First-principles data

ordered Cd0.2Hg0.8S [#44], (100) face, 6.2 Å film; DFT (LDA); IP: 5.83 eV
Al4In2TeSe3S2, sheet; DFT-PBE (remark: doubtful); IP: 5.96 eV
wurtzite InAs, (10-10) face, 7.4 Å film; DFT-PBE; IP: 4.86 eV; vs experiment: InAs (F-43m): ionisation energy 5.3 eV (photoemission threshold)
Ta2O5 [#59], (010) face, 13.1 Å film; DFT-PBEsol; IP: 5.61 eV
m-HfO2, (010) face, 10.3 Å film; HSE06@PBE; IP: 4.85 eV
YAlO3 [R-3c], (11-20) surface, 5.3 Å film; DFT-r2SCAN; IP: 6.57 eV
Ga3As2Sb [C2], (100) surface, 6.2 Å film; HSE06@PBE; IP: 5.22 eV
CdGeO3 [#167], (11-20) face, 5.3 Å film; DFT-r2SCAN; IP: 6.41 eV
Al2NP [#156], (11-20) face, 5.2 Å film; r2SCAN+D4; IP: 5.58 eV
HfTiO4 [P-421m], (100) surface, 9.5 Å film; DFT-PBE; IP: 7.53 eV
1T-HfSe2, sheet, 3 layers; DFT-r2SCAN; IP: 5.79 eV
MgTaNbO6 [P-421m], (100) surface, 7.1 Å film; HSE06@PBE; IP: 9.11 eV
GaAl2Sb2As [Imm2], (100) surface, 4.3 Å film; r2SCAN+D3(BJ); IP: 5.45 eV
AuGaTe2 [#156], (11-20) face, 4.4 Å film; optB88-vdW; IP: 5.40 eV
GeSiN2O [Cc], (010) surface, 11.2 Å film; DFT (LDA); IP: 6.87 eV
InP, (110) face, 8.4 Å film; HSE06@PBE; IP: 5.63 eV; vs experiment: ionisation energy 5.69 eV (zincblende, (110) face, 300 K, photoemission)